Q: What does r2SCAN-L give for GaCuAu4As (No. 123)?
A: The density of states within about 0.2 eV of the Fermi level is 0.360 states/eV per atom.

Task: estimate the DFT-r2SCAN result for Al4FeTi3 (No. 123).
Answer: density of states within about 0.2 eV of the Fermi level 0.793 states/eV per atom, shear modulus (Hill average) 83.12 GPa, Young's modulus (Hill average) 206.1 GPa, elastic constant C11 230.2 GPa, elastic constant C12 71.89 GPa and elastic constant C13 104.5 GPa

Q: What does OFR2 give for Mo2TiNb2 (No. 139)?
A: The density of states within about 0.2 eV of the Fermi level is 1.261 states/eV per atom.

Task: estimate the HSE12 result for Zn4PdHf (No. 123).
Answer: density of states within about 0.2 eV of the Fermi level 0.372 states/eV per atom

Task: estimate the DFT-PBEsol result for Pb2ZnSnTe4 (R-3m) (on the lattice of Pb2CdSnTe4).
Answer: density of states within about 0.2 eV of the Fermi level 0.065 states/eV per atom

Task: estimate the DFT-r2SCAN result for Cd3InZn (No. 8) (lattice parameters set to ZnInGa3 values).
Answer: density of states within about 0.2 eV of the Fermi level 0.386 states/eV per atom

Q: What does MS-B86bl give for NbPd (P4/nmm)?
A: The density of states within about 0.2 eV of the Fermi level is 0.728 states/eV per atom and the mean Fermi velocity is 3.876 10⁵ m/s.

Q: What does MS2 give for RuMoNb2 (No. 225)?
A: The density of states within about 0.2 eV of the Fermi level is 0.468 states/eV per atom and the mean Fermi velocity is 3.952 10⁵ m/s.